barium antimonate (space group Fddd)
functional: DFT-r2SCAN
absolute value of the nuclear quadrupole coupling constant of antimony: 83.6 MHz
highest NQR transition frequency for Sb: 23.0 MHz

Cu3GeO4 (space group I-42m)
functional: r2SCAN+U
absolute value of the nuclear quadrupole coupling constant of oxygen: 4.14 MHz
highest NQR transition frequency for O: 1.16 MHz

Ta₂Nb₂C₃ (space group C2/m)
functional: DFT-r2SCAN
absolute value of the nuclear quadrupole coupling constant of niobium: 37.8 MHz
highest NQR transition frequency for Nb: 6.30 MHz

SrLaIr (space group P2₁/m)
functional: DFT-r2SCAN
absolute value of the nuclear quadrupole coupling constant of lanthanum: 18.3 MHz
highest NQR transition frequency for La: 3.91 MHz